DFT results

## three-coordinate oxygen vacancy neighboring tin and strontium in a 3 nm HfO₂ film with a 3 nm SiO₂ underlayer
r²SCAN (Freysoldt) results
binding energy Eb: 2.80 eV
memory window ΔVth: 4.46 V
common logarithm of the retention lifetime in seconds: 7.05
log10 erase time (s): -0.426